Computed values

crystal & symmetry & functional & remark & energy of mixing from CaZnSi and CaCdSi in the P63/mmc structure [meV/atom] \\
\hline
ordered CaZn$_{0.5}$Cd$_{0.5}$Si & C2/m, #12 & GGA-PBEsol & doubtful: the cell and its end members may not have kept one structure & 7.155 \\